Calculations on the [01-1] step (for a miscut toward (111)) on the (211) surface of W (Im-3m, no. 229) (vicinal model: unreconstructed (533), single-height steps, terrace width = 14.6 Å) with GGA-PBEsol yield a reduction in step energy per period due to relaxation of 162 meV, a broken-bond count per step-edge repeat length (terrace contribution subtracted, neighbour cut-off 3.28 Å) of 1.33, a periodicity L along the step direction of 4.46 Å and a h_step of 1.29 Å.